1. the gas-phase protolysis SiCl(CH3)3 + CH3SH → SiCl(CH3)2(SCH3) + CH4: ωB97X-D3(BJ) length of the reacting Si–C bond in the first reactant 1.86 Å, Mayer bond order of the reacting Si-C bond in the first reactant 1.15, Hirshfeld charge of Si in the first reactant 0.39 e, d(H–S) of the reacting bond in the second reactant 1.34 Å, Mayer bond index for the H-S bond that reacts in the second reactant 0.98
2. amorphous HfO2 on amorphous SiO2, Hf atom (bonded to 1 H at 2.03 Å and 6 O at 2.05 to 2.19 Å; bonded to the added H; 3.5 Å into the amorphous HfO2 from the interface) at interstitial H (charge -1; 5.2 Å into the amorphous HfO2 from the interface) in a stack: r²SCAN ΔSCF on HSE06 geometries (remark: atoms' shifts narrowly missed their lab check; one small model of the interface; includes a wider rearrangement of the stack; the frozen core made Hf's shifts 21% too large in test molecules) ΔBE (Hf 4f, same atom, with defect minus without) -0.28 eV
3. nickel disilicide in #225, Cd diffusing interstitially: DFT-r2SCAN Bader atomic charge of cadmium in the transition-state configuration 0.33 e, local magnetic moment on Cd in the transition state 0 μB, relaxation volume ΔV_rel at the transition state 28.1 Å3, shortest Cd-Si interatomic distance at the saddle point 2.46 Å, shortest Cd-Ni interatomic distance at the saddle point 2.55 Å
4. a Si dangling bond (backed by three Si) near the interface of HfO2 on Si(001), 0.6 Å into the Si from interface 1, the upper (001) face of Si against HfO2, total charge 0, reaction: Si• + HF → Si-F + H: DFT-r2SCAN (remark: one path at one site in one model; an end point may not be fully relaxed; not checked against measurements) reaction energy referenced to isolated reactants, with the products fully separated 0.54 eV
5. an As vacancy near the interface of pseudomorphic In0.5Ga0.5As on InP(001), 6.6 Å into the In0.5Ga0.5As from interface 1, at a site bonded to 2 Ga + 2 In, Fermi level at the VBM of In0.5Ga0.5As, against grey As: DFT-r2SCAN (remark: one site in one model; not converged with the cell's size; not checked against measurements) formation energy, charge state -1 3.27 eV
6. amorphous 2:1:1 indium-gallium-zinc oxide, O atom (bonded to 3 In and 1 Ga; 2.64 Å from the defect) at an O vacancy (charge 0; the missing O was bonded to 1 In, 2 Ga and 1 Zn; nearest metals Ga at 1.6 Å, Ga at 1.6 Å, In at 2.2 Å, Zn at 2.4 Å and In at 3.7 Å): LAK on r²SCAN geometries (remark: such values missed their lab check; a learned potential made the glass) oxygen-17 quadrupolar coupling C_Q -2.03 MHz
7. amorphous Ga-Zn oxide (Ga:Zn = 1:1), Ga atom (bonded to 4 O; 3.81 Å from the defect) at interstitial H (charge +1; as a hydroxyl; nearest metals Ga at 2.4 Å, Zn at 2.5 Å, Ga at 2.6 Å, Zn at 3.1 Å and Zn at 3.1 Å): DFT-r2SCAN (remark: not checked against measurements; a learned potential made the glass; includes a lasting rearrangement of the glass; without the cell's charged background, about 0.2 eV higher per unit of positive charge; with the core hole its sign may differ) initial-state Ga 1s core-level binding energy shift relative to the Ga average in the defect-free film -0.14 eV, initial-state contribution to the Ga 1s binding energy shift, referenced to the same atom with no defect present -0.04 eV
8. interstitial Cl in a heterostructure of monoclinic HfO2(001) between Ti3AlC(001) electrodes, 1.9 Å from the outermost electrode layer at interface 1, areal density 7.5×10¹³ cm⁻²: DFT-HSE06 (remark: one site in one model; includes a false magnetism of the electrode; far spins add noise; not checked against measurements) E_form (E_F = electrode Fermi level, μ referenced to molecular Cl2) -1.20 eV